With DFT (r2SCAN), we obtain for MnPt₂B (manganese platinum boride) in Cmcm a mass per unit volume of 14.10 g/cm3, an energy relative to the most stable decomposition products of 168 meV/atom, an E_coh of 5.52 eV atom⁻¹ and a density of states at the Fermi level of 0.30 per eV per atom.
With r²SCAN+rVV10, we obtain for InSbTe₂ in R3̄m a bulk modulus B0 of 40 GPa.
Calculations on 1T-VS2 in P-3m1 with r²SCAN+DMFT at 600 K yield a proportion of states on the magnetic ions at that gap's poorer edge of 0.00 %.
With r²SCAN+rVV10, we obtain for TlGaSe₂ (thallium gallium selenide) in P4₁2₁2 an E_f of -0.67 eV atom⁻¹.
With PBEsol+DMFT at 600 K with a fixed double counting, we obtain for Lu₃Fe₆Ge₂SiC₃ in Cmcm (double counting: fixed, bands: pbesol, kelvin: 600) a magnetic-ion contribution to the states at the poorer edge of the DMFT gap (0 if there is no gap or a wide band sets it) of 0.00 %.
With DFT (r2SCAN), we obtain for Nb8Ge in Fmmm a magnetic moment of 0.00 Bohr magnetons per atom.
With r²SCAN+rVV10, we obtain for CuAsF₅ in C2/c a mass per unit volume of 4.25 g/cm3, an energy relative to the most stable decomposition products of 59 meV/atom and an E_coh of 3.71 eV atom⁻¹.
With hybrid DFT (HSE06), we obtain for Sb2B3N3TeI in R32 a calculated electronic band gap of 1.23 eV.
With DFT (r2SCAN), we obtain for LiFeGa2 in Fm-3m a cell volume per atom of 13.4 Å^3/atom.
Calculations on FeSnSe3 in Cccm with r²SCAN+rVV10 yield a magnetic moment of 0.00 Bohr magnetons per atom.
Calculations on CuZnCoFeS₄ in P2 with r²SCAN+rVV10 yield a largest local moment of 3.43 Bohr magnetons, a spontaneous magnetization of 0.00 T and an energy by which FM order is favored over the best competing order of -242 meV per magnetic atom.
Calculations on BaCdOS in I-4m2 with hybrid DFT (HSE06) yield a calculated min. direct gap of 2.73 eV.